Computed values

Q: What does GGA-PBEsol give for the (100) surface of CaMnF6 in C2/m (7.8 Å film)?
A: The surface formation energy is 0.26 J/m^2.

Task: estimate the SevenNet-l3i5+D3(BJ) (machine-learned potential) result for P(S) (site 3 of 3) in In₂Sb₂S₃Te₃ in #160 (1 in 12).
Answer: energy of substitution 1.36 eV

Q: What does DFT-LDA give for Ir(Os) in CsRb₂OsO₄ in #119 (1 in 4) (remark: doubtful: the run may have ended in a false, metastable or unconverged electronic or spin state)?
A: The DOS within ~0.4 eV of EF is 0.651 states/eV per atom, the spin polarisation near the Fermi level is 23.11 %, the cell spin magnetic moment is 2.58 μ_B and the largest atomic spin magnetic moment is 0.465 μ_B.

Q: What does sX-LDA give for Al₂SbBi (110) in #122 (13.3 Å film)?
A: The ionization potential (IP) is 4.89 eV.

Task: estimate the GAM result for La2Pd4Al3Si in P-4m2.
Answer: DOS within ~0.4 eV of EF 0.682 states/eV per atom

Task: estimate the r²SCAN result for V(Ge)⁰ (site 2 of 2) in a sheet of GeAs₂ (48-atom cell).
Answer: ionization potential (IP) 5.40 eV

Task: estimate the r²SCAN result for Ca₃MgLa₂Pt₄ in #21.
Answer: average volume per atom 24.4 Å³ per atom

Task: estimate the r²SCAN result for Ge(Rh)⁰ in YRhGe in #62 (24-atom cell).
Answer: average outward relaxation of the first-neighbor shell around the defect 0.024 Å and maximum displacement of a host atom from its unrelaxed position 0.324 Å

Task: estimate the HSE12s result for YbBr₂ (001) in #60 (10.8 Å film).
Answer: calculated smallest direct gap 4.028 eV

Task: estimate the r²SCAN result for ZnO in Pm-3n.
Answer: median optical transition energy 8.267 eV

Q: What does r²SCAN give for Ag(Mg) in MgScCo₄B₄ in #123 (1 in 4)?
A: The a is 3.460 Å, the lattice parameter c is 8.240 Å, the average bond length at the dopant site (16 nearest neighbors) is 2.657 Å and the change in average atomic volume is -0.019 %.

Q: What does r²SCAN give for Zn(Sn) in Rh₃Sn in #221 (1 in 8)?
A: The a is 3.909 Å, the average bond length at the dopant site (12 nearest neighbors) is 2.728 Å and the change in average atomic volume is -1.151 %.

Q: What does r²SCAN give for Nb substituting for Ta in Ba3LaTa2O9 in P-3m1 (1 in 6)?
A: The a is 5.979 Å, the lattice parameter c is 7.537 Å, the average bond length at the dopant site (6 nearest neighbors) is 2.059 Å and the change in average atomic volume is 0.134 %.

Task: estimate the r²SCAN result for CuAu₁₁Si₂ in #8 (close pair).
Answer: DOS within ~0.4 eV of EF 0.300 states/eV per atom and pair interaction energy (negative = attractive) 0.013 eV

Q: What does GGA-PBEsol give for Pt₂Pd₂Ni₅ (100) in #12 (20.8 Å film)?
A: The average nearest-neighbor distance is 2.481 Å, the slab thickness d between the centres of the outermost atoms is 19.74 Å and the shortest interatomic contact is 2.346 Å.

Q: What does HSE give for Ba₂Ga₃Al₄Ge in #115?
A: The calculated bandgap energy is 0.00 eV.

Q: What does r²SCAN give for Sc₂FePt (110) in #123 (11.2 Å film)?
A: The DOS within ~0.2 eV of EF is 0.653 states/eV per atom, the spin polarisation near the Fermi level is -10.25 % and the largest atomic spin magnetic moment is 2.859 μ_B.

Q: What does r²SCAN give for Zr₄Co (110) in #72 (10.9 Å film)?
A: The surface formation energy is 1.31 J/m^2.

Task: estimate the GGA-PBEsol result for Co(Rh) (site 2 of 2) in Ru₃Rh in #187 (16.7% Co).
Answer: DOS within ~0.4 eV of EF 0.955 states/eV per atom, spin polarisation near the Fermi level 0.65 % and largest atomic spin magnetic moment 1.065 μ_B

Q: What does r²SCAN give for MoCo₈ in #139 (remark: doubtful)?
A: The lowest zone-centre optic mode frequency (negative when imaginary) is 154.3 cm-1.

Q: What does r²SCAN give for V(Cu)⁰ (site 3 of 3) in CoNi₃Cu₄ in #35 (32-atom cell)?
A: The average outward relaxation of the first-neighbor shell around the defect is -0.038 Å and the maximum displacement of a host atom from its unrelaxed position is 0.079 Å.

Task: estimate the r²SCAN+D3(BJ)-ATM result for C(N) in Sc₃GeN₂ in #194 (1 in 12) (remark: doubtful: it includes the strain energy of another functional's geometry).
Answer: energy of substitution 2.66 eV

Q: What does rev-vdW-DF2 give for V(Cu)⁰ (site 1 of 4) in AgCu₃In in #2 (30-atom cell)?
A: The DOS within ~0.4 eV of EF is 0.310 states/eV per atom.

Task: estimate the r²SCAN result for Au(Ir) in MoIr₃ in #194 (1 in 18).
Answer: energy of substitution 1.84 eV

Task: estimate the HSE result for celestine (SrSO4) in Pnma.
Answer: calculated widest band gap in the vicinity of the Fermi level 8.027 eV and calculated energy gap between occupied and unoccupied states 8.027 eV

Task: estimate the vdW-DF3-opt2 result for AgGa₂Se₄ in #111.
Answer: DOS within ~0.4 eV of EF 0.428 states/eV per atom

Q: What does GGA-PBEsol give for Ag3SiF7 in Cm?
A: The a is 8.635 Å, the lattice constant b is 7.079 Å and the lattice parameter c is 5.797 Å.

Task: estimate the DFT-LDA result for Na₂LiRhH₆ in #225.
Answer: electron effective mass m* 0.68 mₑ

Task: estimate the HSE06+D3 result for a 2D slab of ScSbSeTe₂ in #12 (2 layers).
Answer: electron effective mass m* 0.38 mₑ

Task: estimate the GGA-PBEsol result for Ca₃Co₄Ga₂ in #12.
Answer: isotropic aggregate VP 4.802 km/s, polycrystalline transverse sound velocity 2.457 km/s and θD from elastic constants 312.1 K

Task: estimate the TM result for a (101̄0)-oriented film of SrAl (about 12 Å thick).
Answer: workfunction 2.76 eV

Q: What does DFT-LDA give for Ag₆SbAsO₈ in #195 (remark: doubtful: it includes the strain energy of another functional's geometry)?
A: The heat of formation is -0.67 eV per atom.